DFT results

Formula, Space group, Method, Result
RbCuAu2S2, C2/m, r²SCAN+rVV10, mean electron effective mass 0.40 electron masses
AuZrF6, P-1, r²SCAN+rVV10, field gradient Vzz (Zr) -13.0 ×10²¹ V/m²; field gradient's asymmetry (Zr) 0.07; quadrupole coupling size (Zr) 55.5 MHz; highest NQR line (Zr) 16.6 MHz
In4MnSe8Zn, "P-4, tetragonal", r²SCAN+rVV10, electron density of states mass 0.17 m_e; effective density of conduction states at 300 K 1.8e+18 per cm³; distance to the next conduction band of its spin 0.76 eV; hole mass 1.5 m_e; hole density of states mass 2.1 m_e; effective density of valence states at 300 K 7.6e+19 per cm³
As4Ir3NiSr2, "P-4m2, tetragonal", DFT-r2SCAN, resistivity times mean free path along worst axis 44.5 ×10⁻¹⁶ Ω m²
AgAu4Pd5, "P4/mmm, tetragonal", DFT-r2SCAN, reflectance (450 nm) 50 %; reflectance (550 nm) 56 %; reflectance (633 nm) 60 %; reflectance (650 nm) 61 %
As2SbTeY4, "P2/m, monoclinic", r²SCAN+rVV10, "electrons per atom (filled shells, Y 4d) 2.0; electrons per atom (filled shells, Sb 5s) 1.5; band centre from the Fermi level (filled shells, Sb 5s) -9.59 eV; electrons per atom (filled shells, Sb 5p) 3.9; band centre from the Fermi level (filled shells, Sb 5p) -2.61 eV; electrons per atom (filled shells, As 4s) 1.5"
C10H16N4O2, "P-1, triclinic", r²SCAN+rVV10, mean Bader charge (C) 0.69 e; mean Bader charge (H) 0.04 e; mean Bader charge (O) -1.16 e; mean Bader charge (N) -1.28 e
BaCsHO4Si, "P2_1, monoclinic", DFT-r2SCAN, "electrons per atom (filled shells, Cs 5p) 5.9; band centre from the valence band top (filled shells, Cs 5p) -6.69 eV; electrons per atom (filled shells, Ba 5p) 5.9; band centre from the valence band top (filled shells, Ba 5p) -10.67 eV; electrons per atom (filled shells, H 1s) 0.4; band centre from the valence band top (filled shells, H 1s) -6.62 eV"
Al2CuNi3Ti2, "P3m1, trigonal", DFT-r2SCAN, mean Bader charge (Ti) 1.46 e; mean Bader charge (Ni) -1.73 e; mean Bader charge (Cu) -1.22 e; mean Bader charge (Al) 1.74 e
CaPd6Zn5, "Cmmm, orthorhombic", DFT-r2SCAN, interband ε2 (3 eV) 9.8; interband ε2 (5 eV) 5.2
Li2CuMgF6, P1, DFT-r2SCAN, magnetisation 0.12 T
C12H20F2GeN2O2, C2/c, r²SCAN+rVV10, nearest neighbours (H–C) 1.09 Å; nearest neighbours (C–O) 1.26 Å; nearest neighbours (N–C) 1.33 Å; nearest neighbours (Ge–F) 1.81 Å
BaBeFO4P, "Cc, monoclinic", DFT-r2SCAN, "electrons per atom (filled shells, Ba 5p) 5.9; band centre from the valence band top (filled shells, Ba 5p) -9.87 eV; electrons per atom (filled shells, P 3p) 1.1; band centre from the valence band top (filled shells, P 3p) -4.73 eV; electrons per atom (filled shells, O 2p) 5.1; band centre from the valence band top (filled shells, O 2p) -2.37 eV"
Y2Cu, C2/m, DFT-r2SCAN, states at the Fermi level per eV per atom of its element (Y 4d) 0.92; states at the Fermi level per eV per atom of its element (Cu 3d) 0.072
Br6CsThTl, "P-31c, trigonal", r²SCAN+rVV10, nearest neighbours (Th–Br) 2.84 Å; nearest neighbours (Tl–Br) 3.32 Å; nearest neighbours (Cs–Br) 3.63 Å
La5Sn2Si, Pbam, DFT-r2SCAN, site moments (Sn) -0.05 μB; site moments (Si) -0.07 μB
Li2Ba2CeSe5, C2/m, r²SCAN+rVV10, field gradient Vzz (Li) 0.084 ×10²¹ V/m²; field gradient's asymmetry (Li) 0.49; quadrupole coupling size (Li) 0.081 MHz; highest NQR line (Li) 0.042 MHz; field gradient Vzz (Ba) 7.13 ×10²¹ V/m²; field gradient's asymmetry (Ba) 0.28
AuCoF5, "C2/c, monoclinic", r²SCAN+U shifted to the HSE06 gap, refractive index at 589 nm (nearly perpendicular to the ab plane) 1.65; refractive index at 589 nm (along b) 2.50; refractive index at 589 nm (at 6° from a) 2.66
AgF5Se, "Pnma, orthorhombic", r²SCAN+rVV10, electron mass (along a) 1.2 m_e; electron mass (along b) 1.5 m_e; electron mass (along c) 1.6 m_e
FeNa2O8RaV2, "C2/m, monoclinic", r²SCAN+U, effective density of valence states at 300 K 8.6e+19 per cm³; distance to the next valence band of its spin 2.27 eV; distance to the valence top of the other spin 1.71 eV
Cd13Cs, "Fm-3c, cubic", DFT-r2SCAN, elastic constant (C11) 95.8 GPa; elastic constant (C12) 23.9 GPa; elastic constant (C44) 27.1 GPa
Ag3In2O12P3, "C2/c, monoclinic", DFT-r2SCAN, mean Bader basin volume (Ag) 18.1 Å³; mean Bader basin volume (In) 11.5 Å³; mean Bader basin volume (P) 2.8 Å³; mean Bader basin volume (O) 13.4 Å³
Bi2Pd8Zn, "C2/m, monoclinic", DFT-r2SCAN, nearest neighbours (Pd–Zn) 2.65 Å; nearest neighbours (Pd–Bi) 2.73 Å; nearest neighbours (Pd–Pd) 2.73 Å
RbTl2TiBr6, P-1, r²SCAN+U+rVV10 shifted to the HSE06 gap, refractive index at 589 nm (at 27° from b) 2.00; refractive index at 589 nm (at 56° from a) 2.02; refractive index at 589 nm (at 34° from a) 2.03